Calculated properties

metathesis reaction ScBr3 + Al(CH3)2Cl → ScBr2Cl + Al(CH3)2Br in the gas phase by PBE0-D3(BJ)//ωB97X-D3(BJ) (remark: not checked against measurements) -> reaction enthalpy ΔH_r (298 K) 1.2 kJ mol⁻¹
MoO2Cl2 + SiH3N(CH3)2 → MoO2(N(CH3)2)Cl + SiH3Cl (ligand exchange, gas phase) by PW6B95-D3(BJ)//ωB97X-D3(BJ) (remark: not checked against measurements) -> reaction enthalpy ΔH_r (298 K) -31.8 kJ mol⁻¹
gas-phase reaction Al(MeCp)Cl2 → AlCl2 + MeCp by ωB97M(2)//PBE0-D3(BJ) (remark: not checked against measurements) -> heat of reaction, ΔH, at 298 K 338.7 kJ mol⁻¹
gas-phase reaction Ti(OiPr)4 → TiH(OiPr)3 + Me2CO by ωB97M(2)//PBE0-D3(BJ) (remark: not checked against measurements) -> ΔrH(298 K) 201.1 kJ mol⁻¹
gas-phase reaction Zn(NEt2)2 + NH3 → Zn(NH2)(NEt2) + HNEt2 by PBE0-D3(BJ) (remark: not checked against measurements) -> ΔrH(298 K) 3.8 kJ mol⁻¹, molar reaction entropy Δ_rS_m at 298 K and 1 bar 43 J/(mol K)
the gas-phase reaction ZnMe2 + H2S → ZnMe(SH) + CH4 by PBE0-D3(BJ) (remark: not checked against measurements) -> ΔrH(298 K) -113.1 kJ mol⁻¹, molar reaction entropy Δ_rS_m at 298 K and 1 bar 2 J/(mol K)
the gas-phase reaction SiH3(NEt2) + H2O → SiH3(OH) + HNEt2 by ωB97M(2)//PBE0-D3(BJ) (remark: not checked against measurements) -> ΔrH(298 K) -41.2 kJ mol⁻¹
the gas-phase ligand exchange WOCl4 + SiH2I2 → WOCl3I + SiH2ClI by ωB97M-V//ωB97X-D3(BJ) (remark: not checked against measurements) -> reaction enthalpy ΔH_r (298 K) -3.4 kJ mol⁻¹, reaction Gibbs energy Δ_rG at 100 °C and 1 bar -10.0 kJ mol⁻¹, reaction Gibbs energy Δ_rG at 200 °C and 1 bar -11.8 kJ mol⁻¹, reaction Gibbs energy Δ_rG at 300 °C and 1 bar -13.5 kJ mol⁻¹, reaction Gibbs energy Δ_rG at 400 °C and 1 bar -15.3 kJ mol⁻¹
the gas-phase reaction HN(CH3)2 + Si(OH)(OSiH3)3 → H2O + Si(OSiH3)3(N(CH3)2), second reactant: a molecular model of a lone silanol; surface modeled: silica by ωB97M-V//ωB97X-D3(BJ) (remark: not checked against measurements) -> reaction enthalpy ΔH_r (298 K) 38.4 kJ mol⁻¹, reaction Gibbs energy Δ_rG at 100 °C and 1 bar 49.0 kJ mol⁻¹, reaction Gibbs energy Δ_rG at 200 °C and 1 bar 52.1 kJ mol⁻¹, reaction Gibbs energy Δ_rG at 300 °C and 1 bar 55.0 kJ mol⁻¹, reaction Gibbs energy Δ_rG at 400 °C and 1 bar 58.0 kJ mol⁻¹
gas-phase reaction Al(dmap)(CH3)2 → Al(CH3N(CH3)CHCH(CH3)O)(CH3) + CH4, dmap: 1-dimethylamino-2-propoxide by ωB97M-V//PBE0-D3(BJ) (remark: not checked against measurements) -> heat of reaction, ΔH, at 298 K 163.3 kJ mol⁻¹
gas-phase conversion of AlH(CH3)2 to AlH(HCOO)(CH3) via protonolysis by HCOOH with release of CH4 by CCSD(T)//ωB97X-D3(BJ) -> reaction enthalpy ΔH_r (298 K) -214.7 kJ mol⁻¹
the gas-phase reaction BH2I → BH2 + I by rev-vdW-DF2//PBE0-D3(BJ) (remark: not checked against measurements) -> heat of reaction, ΔH, at 298 K 360.1 kJ mol⁻¹
gas-phase abstraction Ru(C6H6)(chd) + OH → Ru(cyclo[CH2CHCHCHCHCH])(C6H6) + H2O, chd: 1,3-cyclohexadiene by PW6B95-D3(BJ)//ωB97X-D3(BJ) (remark: the same calculation in ωB97M-V missed its lab check on transition metals' reaction enthalpies) -> reaction enthalpy ΔH_r (298 K) -139.8 kJ mol⁻¹
gas-phase reaction CH2F2 → CHF2 + H by optB88-vdW//PBE0-D3(BJ) (remark: not checked against measurements) -> heat of reaction, ΔH, at 298 K 411.5 kJ mol⁻¹
gas-phase reaction Sn(iPr)4 → SnH(iPr)3 + propene by ωB97M-V//PBE0-D3(BJ) (remark: not checked against measurements) -> ΔrH(298 K) 91.8 kJ mol⁻¹, G(products) − G(reactants) at 298 K and 1 bar 37 kJ mol⁻¹, G(products) − G(reactants) at 500 K and 1 bar -2 kJ mol⁻¹, G(products) − G(reactants) at 700 K and 1 bar -40 kJ mol⁻¹
gas-phase reaction Si(CH3)3(NHSi(CH3)3) + SiH(OSiH3)3 → SiH(CH3)3 + Si(CH3)3(NHSi(OSiH3)3), second reactant: a molecular model of a hydride; surface modeled: silica by PBE0-D3(BJ)//ωB97X-D3(BJ) (remark: not checked against measurements) -> reaction enthalpy ΔH_r (298 K) -25.0 kJ mol⁻¹
the gas-phase abstraction AlH(CH3)2 + OH → AlH(CH2)(CH3) + H2O by PBE0-D3(BJ)//ωB97X-D3(BJ) -> reaction enthalpy ΔH_r (298 K) -79.0 kJ mol⁻¹
gas-phase reaction Mo(C6H6)(CO)3 → Mo(CO)3 + C6H6 by r2SCAN-D4//PBE0-D3(BJ) (remark: not checked against measurements) -> heat of reaction, ΔH, at 298 K 243.7 kJ mol⁻¹
gas-phase reaction Al(CH3)3 + cyclo[NHSiH2NHSiH2] → Al(cyclo[NSiH2NHSiH2])(CH3)2 + CH4, second reactant: a molecular model of a silazane ring of two Si; surface modeled: silicon nitride by r2SCAN-D4//ωB97X-D3(BJ) (remark: not checked against measurements; a structure keeps a stray imaginary mode) -> reaction enthalpy ΔH_r (298 K) -126.7 kJ mol⁻¹
metathesis reaction TiI4 + Al(CH3)2Cl → TiClI3 + Al(CH3)2I in the gas phase by r2SCAN-D4//ωB97X-D3(BJ) (remark: not checked against measurements) -> reaction enthalpy ΔH_r (298 K) 3.0 kJ mol⁻¹
the gas-phase reaction RuCpEt(CO)2 + HF → RuEtF(CO)2 + CpH by r2SCAN-D4//PBE0-D3(BJ) (remark: not checked against measurements) -> ΔrH(298 K) 125.1 kJ mol⁻¹
the gas-phase reaction PtMe2(cod) + H2 → PtHMe(cod) + CH4, cod: 1,5-cyclooctadiene by ωB97M-V//PBE0-D3(BJ) (remark: not checked against measurements) -> ΔrH(298 K) -53.0 kJ mol⁻¹, G(products) − G(reactants) at 298 K and 1 bar -62 kJ mol⁻¹, G(products) − G(reactants) at 500 K and 1 bar -67 kJ mol⁻¹, G(products) − G(reactants) at 700 K and 1 bar -70 kJ mol⁻¹
vapor-phase SiCl2 insertion into a bond of SiBr4 producing SiBr3SiBrCl2 by r2SCAN-D4//ωB97X-D3(BJ) -> reaction enthalpy ΔH_r (298 K) -167.7 kJ mol⁻¹
gas-phase conversion of WCl5 to W(NH2NH)Cl4 via protonolysis by N2H4 with release of HCl by PW6B95-D3(BJ)//ωB97X-D3(BJ) (remark: the same calculation in ωB97M-V missed its lab check on transition metals' reaction enthalpies; strong spin-orbit coupling is left out) -> reaction enthalpy ΔH_r (298 K) -46.9 kJ mol⁻¹
the gas-phase reaction Ti(N(CH3)2)2Cl2 → Ti(N(CH3)2)2Cl + Cl by CCSD(T)//PBE0-D3(BJ) (remark: not checked against measurements) -> heat of reaction, ΔH, at 298 K 448.7 kJ mol⁻¹
the gas-phase reaction Mg(NEt2)2 → MgH(NEt2) + EtN=CHMe by CCSD(T)//PBE0-D3(BJ) (remark: not checked against measurements) -> ΔrH(298 K) 132.8 kJ mol⁻¹
gas-phase reaction WOCl4 + SiH4 → W(O)HCl3 + SiH3Cl by ωB97M-V//PBE0-D3(BJ) (remark: not checked against measurements) -> ΔrH(298 K) -15.8 kJ mol⁻¹, G(products) − G(reactants) at 298 K and 1 bar -25 kJ mol⁻¹, G(products) − G(reactants) at 500 K and 1 bar -32 kJ mol⁻¹, G(products) − G(reactants) at 700 K and 1 bar -39 kJ mol⁻¹
the gas-phase reaction SiCl3CH2CHCH2 → CH2CHCH2Cl + SiCl2 by ωB97M(2)//PBE0-D3(BJ) (remark: not checked against measurements) -> heat of reaction, ΔH, at 298 K 307.8 kJ mol⁻¹
PtCl2(CO)2 + H2O → PtH(OH)Cl2(CO)2 (gas phase, oxidative addition) by PW6B95-D3(BJ)//ωB97X-D3(BJ) (remark: the same calculation in ωB97M-V missed its lab check on transition metals' reaction enthalpies) -> reaction enthalpy ΔH_r (298 K) 202.7 kJ mol⁻¹
gas-phase reaction Al(CH3CH(CH2)CH3)2(MeCp) → Al(CH3CH(CH2)CH3)(MeCp) + CH3CH(CH2)CH3 by CCSD(T)//PBE0-D3(BJ) (remark: not checked against measurements) -> heat of reaction, ΔH, at 298 K 308.9 kJ mol⁻¹
the gas-phase reaction Ru(dmbd)(CO)2 + C6H5OH → RuH(OC6H5)(dmbd)(CO)2, second reactant: a molecular model of a phenolic hydroxyl; surface modeled: an oxidised carbon mask, or a resist; dmbd: 2,3-dimethylbutadiene by r2SCAN-D4//ωB97X-D3(BJ) (ωB97X-V for some structures) (remark: not checked against measurements) -> reaction enthalpy ΔH_r (298 K) -21.5 kJ mol⁻¹
the gas-phase reaction Hf(vinyl)4 → HfH(vinyl)3 + C2H2 by CCSD(T)//PBE0-D3(BJ) (remark: not checked against measurements) -> ΔrH(298 K) 177.6 kJ mol⁻¹